formula; symmetry; system; method; magnetization M [μB/atom]
Mn2Pd3Al; P4mm; spins alternating (001) planes; MS-PBEl; 0.03
NiIn₂Co₅; R3m; +1% (101̄0) biaxial strain; r²SCAN; 1.22